Simulation summary

optB88-vdW//rev-vdW-DF2 run on reaction Al(iPr-amd)* → Al* + iPr-amd* on Al/Ni-terminated NiAl(110), iPr-amd: N,N'-diisopropylacetamidinate (remark: the same calculation in rev-vdW-DF2 missed its lab check) finished: energy barrier for the surface reaction from the adsorbed initial state = 2.07 eV
RPBE//rev-vdW-DF2 run on reaction Ru(CH2CHCHCH2)(PhEt)* → Ru(CH2CHCHCH2)* + PhEt* on Ru(0001) precovered with 7.5 NH per nm², 1.59 nm² cell, PhEt: ethylbenzene (remark: the saddle is mainly another motion than the bond's breaking; the reactant is unbound in this method, so this means little) finished: energy barrier for the surface reaction from the adsorbed initial state = 0.55 eV
optB88-vdW//rev-vdW-DF2 run on the reaction SiBr3CH3* → SiBr3* + CH3* on Si-terminated C54-TiSi2(111) (remark: the same calculation in rev-vdW-DF2 missed its lab check) finished: energy barrier for the surface reaction from the adsorbed initial state = 1.95 eV, transition-state energy relative to the gas-phase reactant = 1.35 eV
r²SCAN+rVV10//rev-vdW-DF2 run on dissociation of adsorbed MoN(CO) into adsorbed Mo(CO) and N on Mo(110) (remark: the same calculation in rev-vdW-DF2 missed its lab check) finished: energy barrier for the surface reaction from the adsorbed initial state = 0.63 eV
optB88-vdW//rev-vdW-DF2 run on CH3NH* → CH3N* + H* on N/Ti-terminated TiN(100) (remark: the same calculation in rev-vdW-DF2 missed its lab check) finished: energy barrier for the surface reaction from the adsorbed initial state = 1.53 eV
RPBE//rev-vdW-DF2 run on reaction Ti(C2H5)CpCl2* → TiCpCl2* + C2H5* on Al-terminated γ-TiAl(110) (remark: may include the slab's own magnetism; the program warned about an electronic state; the barrier may be far too high, as the path may not begin at the reactant's lowest pose) finished: energy barrier for the surface reaction from the adsorbed initial state = 0.92 eV
r²SCAN+rVV10//rev-vdW-DF2 run on *CH3CH(CH3)OH → *CH3C(CH3)OH + *H on CO*-precovered Rh(111), 9.9 CO* nm⁻², surface cell area 1.01 nm² (remark: the same calculation in rev-vdW-DF2 missed its lab check on clean surfaces' barriers; the barrier may be too low, as DFT didn't follow the whole path; the slab's lower magnetic state isn't used) finished: energy barrier for the surface reaction from the adsorbed initial state = 0.76 eV
r²SCAN+rVV10//rev-vdW-DF2 run on CH3C(O)CHCCH2* → CH3CO* + CH2CCH* step on the Si-terminated IrSi(011) surface, indexed with b < a < c (remark: the same calculation in rev-vdW-DF2 missed its lab check) finished: energy barrier for the surface reaction from the adsorbed initial state = 0.66 eV, transition-state energy relative to the gas-phase reactant = -2.65 eV
r²SCAN+rVV10//rev-vdW-DF2 run on reaction IrO(EtCp)* → Ir(EtCp)* + O* on Ir(111) (remark: the same calculation in rev-vdW-DF2 missed its lab check) finished: energy barrier for the surface reaction from the adsorbed initial state = 0.46 eV
r²SCAN+rVV10//rev-vdW-DF2 run on Zn(C2H5)(acac)* → Zn(C2H5)* + acac* on Cu(111), acac: acetylacetonate (remark: the same calculation in rev-vdW-DF2 missed its lab check) finished: energy barrier for the surface reaction from the adsorbed initial state = 0.32 eV, transition-state energy relative to the gas-phase reactant = -1.36 eV
r²SCAN+rVV10//rev-vdW-DF2 run on the reaction chain-C6* → 2 CCC* on Ni/Si-terminated NiSi(111), chain-C6: a chain of bare carbon atoms (remark: the same calculation in rev-vdW-DF2 missed its lab check; the surface itself rearranges; the barrier may be too low, as DFT didn't follow the whole path) finished: energy barrier for the surface reaction from the adsorbed initial state = 1.67 eV
rev-vdW-DF2 run on the reaction CHCHCHC* → CHCHC* + CH* on Al/Sc-terminated Al3Sc(111) (remark: this method missed its lab check; a much lower path may exist) finished: energy barrier for the surface reaction from the adsorbed initial state = 1.42 eV
optB88-vdW//rev-vdW-DF2 run on dissociation of adsorbed SiClF2 into adsorbed SiF2 and an adsorbed Cl atom on Ni-terminated δ-Ni2Si(100) (axes b < a < c) (remark: the same calculation in rev-vdW-DF2 missed its lab check) finished: energy barrier for the surface reaction from the adsorbed initial state = 0.48 eV
RPBE//rev-vdW-DF2 run on Al(C2H5)3F* → Al(C2H5)3* + F* on Al/Rh-terminated RhAl(110) (remark: a bond is so stretched that an adsorbate may be little more than its pieces) finished: energy barrier for the surface reaction from the adsorbed initial state = 0.36 eV